PBEsol predicts that AlInN2 [No. 156] (+2% (11-20) biaxial strain, out-of-plane dimension fixed) has a nearest-neighbor distance averaged over all atoms of 1.978 Å, a shortest center-to-vertex distance in the N coordination polyhedron of 1.893 Å and a distance from N to its farthest first-shell neighbor of 2.217 Å. PBE gives Co3GePdSi3 [No. 146] (-3.6% axial strain along [0001] at fixed cross-section) a nearest-neighbor distance averaged over all atoms of 2.348 Å, a shortest center-to-vertex distance in the Si coordination polyhedron of 2.331 Å and a distance from Si to its farthest first-shell neighbor of 2.949 Å. LDA gives a two-dimensional (2D) nanosheet of HfSe4Zr (uniaxial Δa/a_0 = +3% at fixed transverse dimensions, with a the shortest lattice vector) a nearest-neighbor distance averaged over all atoms of 2.640 Å, a distance between the outermost atomic planes of 3.081 Å, a shortest center-to-vertex distance in the Se coordination polyhedron of 2.629 Å and a distance from Se to its farthest first-shell neighbor of 2.668 Å. PBE predicts that GeN8Si2Sn3 [No. 6] (+2% (100) biaxial strain, out-of-plane dimension fixed) has a nearest-neighbor distance averaged over all atoms of 1.871 Å, a shortest center-to-vertex distance in the N coordination polyhedron of 1.746 Å and a distance from N to its farthest first-shell neighbor of 2.097 Å. PBEsol predicts that L12 ScAl3 [Pm-3m] (on the lattice of ScGa3) has a nearest-neighbor distance averaged over all atoms of 2.861 Å and an average Al-site bond length (12 nearest neighbors) of 2.861 Å. PBE predicts that C4GeSi4Sn [No. 160] (+1.6% (0001) biaxial strain, out-of-plane dimension fixed) has a nearest-neighbor distance averaged over all atoms of 1.981 Å, a shortest center-to-vertex distance in the Si coordination polyhedron of 1.857 Å and a distance from Si to its farthest first-shell neighbor of 2.023 Å. PBE predicts that Ge4Si3Sn [No. 38] (+2.4% (010) biaxial strain, out-of-plane dimension fixed) has a nearest-neighbor distance averaged over all atoms of 2.488 Å, a shortest center-to-vertex distance in the Sn coordination polyhedron of 2.628 Å and a distance from Sn to its farthest first-shell neighbor of 2.643 Å. PBE predicts that Cu3TaS4 [P-43m] (on the lattice of Cu3TaSe4) has a nearest-neighbor distance averaged over all atoms of 2.361 Å and an average S-site bond length (4 nearest neighbors) of 2.405 Å. PBEsol predicts that NiAs-type molybdenum mononitride [No. 194] (+2% (0001) biaxial strain, out-of-plane dimension fixed) has a nearest-neighbor distance averaged over all atoms of 2.184 Å, a shortest center-to-vertex distance in the N coordination polyhedron of 2.184 Å and a distance from N to its farthest first-shell neighbor of 2.184 Å. PBE gives FeNiPdPt [No. 47] (+2% axial strain along [001] at fixed cross-section) a nearest-neighbor distance averaged over all atoms of 2.663 Å, a shortest center-to-vertex distance in the Pd coordination polyhedron of 2.663 Å and a distance from Pd to its farthest first-shell neighbor of 2.754 Å. PBE predicts that hexagonal tungsten monocarbide (+1% (0001) biaxial strain, out-of-plane dimension fixed) has a nearest-neighbor distance averaged over all atoms of 2.222 Å, a shortest center-to-vertex distance in the W coordination polyhedron of 2.222 Å and a distance from W to its farthest first-shell neighbor of 2.222 Å. PBE gives SrBeTiPb2 [P4/nmm] (+1.5% biaxial strain in the (001) plane, other dimensions held) a nearest-neighbor distance averaged over all atoms of 2.888 Å. r2SCAN predicts that BiO6Pb2Ta [No. 38] (+1.12% [001]/[100] shear strain) has a nearest-neighbor distance averaged over all atoms of 2.067 Å, a shortest center-to-vertex distance in the Bi coordination polyhedron of 2.263 Å and a distance from Bi to its farthest first-shell neighbor of 2.407 Å. r2SCAN gives calcite-type manganous carbonate (-1.5% (10-10) biaxial strain, out-of-plane dimension fixed) a nearest-neighbor distance averaged over all atoms of 1.461 Å, a shortest center-to-vertex distance in the C coordination polyhedron of 1.289 Å and a distance from C to its farthest first-shell neighbor of 1.289 Å. PBEsol predicts that C2SiTa [No. 186] (+1.8% [1-100]/[11-20] shear strain) has a nearest-neighbor distance averaged over all atoms of 1.951 Å, a shortest center-to-vertex distance in the C coordination polyhedron of 1.916 Å and a distance from C to its farthest first-shell neighbor of 2.153 Å. PBEsol predicts that langasite-type Ba3Ga3NbO14Si2 (+5.4% [1-100]/[0001] shear strain) has a nearest-neighbor distance averaged over all atoms of 1.856 Å, a shortest center-to-vertex distance in the Si coordination polyhedron of 1.605 Å and a distance from Si to its farthest first-shell neighbor of 1.661 Å. PBEsol predicts that CoGe2Pd [No. 4] (-3% (001) biaxial strain, out-of-plane dimension fixed) has a nearest-neighbor distance averaged over all atoms of 2.382 Å, a shortest center-to-vertex distance in the Pd coordination polyhedron of 2.433 Å and a distance from Pd to its farthest first-shell neighbor of 2.943 Å. PBE gives KO6Ti2Y [No. 123] (in the unit cell of KYSn2O6) a nearest-neighbor distance averaged over all atoms of 2.187 Å and an average Ti-site bond length (6 nearest neighbors) of 2.047 Å. PBEsol gives HgS2Zn [No. 156] (+6.75% [1-100]/[11-20] shear strain) a nearest-neighbor distance averaged over all atoms of 2.390 Å, a shortest center-to-vertex distance in the S coordination polyhedron of 2.304 Å and a distance from S to its farthest first-shell neighbor of 2.533 Å. PBEsol predicts that AlAs2Ga [No. 10] (in the unit cell of GaAlP2) has a nearest-neighbor distance averaged over all atoms of 2.366 Å and an average As-site bond length (4 nearest neighbors) of 2.372 Å. PBEsol gives rutile WO2 [P42/mnm] (+2.4% biaxial strain in the (001) plane, other dimensions held) a nearest-neighbor distance averaged over all atoms of 2.015 Å, a shortest center-to-vertex distance in the O coordination polyhedron of 2.015 Å and a distance from O to its farthest first-shell neighbor of 2.071 Å. PBEsol predicts that rhombohedral rubidium germanium triiodide ((10-10) biaxial strain, ε = +1.5%) (remark: doubtful: the k-mesh, or the interpolation on it, may be too coarse) has a nearest-neighbor distance averaged over all atoms of 3.062 Å, a shortest center-to-vertex distance in the I coordination polyhedron of 2.816 Å and a distance from I to its farthest first-shell neighbor of 3.049 Å. r2SCAN predicts that a two-dimensional (2D) nanosheet of GaGe2S5Sb has a nearest-neighbor distance averaged over all atoms of 2.594 Å, a distance between the outermost atomic planes of 12.33 Å, an a-axis lattice constant of 3.752 Å and an average Ga-site bond length (6 nearest neighbors) of 2.576 Å. LDA gives CsHgSbSe3 [No. 36] (+2% (100) biaxial strain, out-of-plane dimension fixed) a nearest-neighbor distance averaged over all atoms of 2.781 Å, a shortest center-to-vertex distance in the Cs coordination polyhedron of 3.574 Å and a distance from Cs to its farthest first-shell neighbor of 3.835 Å.